DFT results

We ran r2SCAN-D4/SMD//B3LYP-D4 on Si–O bond cleavage in SiH(GeH3)2-OH (a cluster model of SiGe) by H3PO4 in aqueous solution (3 additional explicit water molecules, 1 M etchant, direct pathway without adduct formation) (remark: this method missed its lab check) and found that its ΔG‡ at 25 °C (maximum rise in G from the reactants or any prior minimum) is 56.3 kJ/mol and its log10 of the Eyring rate constant per bond (s⁻¹) at 25 °C and 1 M etchant is 2.9.